Simulation summary

When YBeSiO4(OH) in P21/c is calculated with DFT-r2SCAN, the modulus of rigidity is 76 GPa and the Young modulus is 189 GPa.
We ran r2SCAN+rVV10 on a (100)-oriented Lu2Sc2C3 surface in I2_13 and found that its ionisation energy I at the semilocal level is 3.28 eV and its semilocal EA is 2.63 eV.